Simulation summary

Sr<sub>4</sub>CuAuSb<sub>2</sub> (space group P4/mmm)
functional: optB88-vdW
elastic constant C33: 81.07 GPa
elastic constant C44: 20.42 GPa
Poisson's ratio (Hill average): 0.240
longitudinal speed of sound in a polycrystal: 3.521 km/s
transverse speed of sound in a polycrystal: 2.058 km/s
elastic Debye temperature: 217.7 K

Hf<sub>2</sub>TaWS<sub>8</sub> (space group P3m1)
functional: rVV10
elastic constant C33: 49.88 GPa
elastic constant C44: 13.49 GPa
Poisson's ratio (Hill average): 0.230

Ag<sub>2</sub>NiSn (space group P4/nmm)
functional: HSE06
remark: doubtful: it relaxed to a cell whose proportions differ from the given one's by over 8%
elastic constant C33: 104.0 GPa
elastic constant C44: 38.90 GPa
Poisson's ratio (Hill average): 0.396
longitudinal speed of sound in a polycrystal: 3.677 km/s
transverse speed of sound in a polycrystal: 1.525 km/s
elastic Debye temperature: 201.1 K

Nb<sub>5</sub>Se<sub>2</sub> (space group I4/mmm)
functional: rVV10
elastic constant C33: 80.94 GPa
elastic constant C44: 4.81 GPa
Poisson's ratio (Hill average): 0.354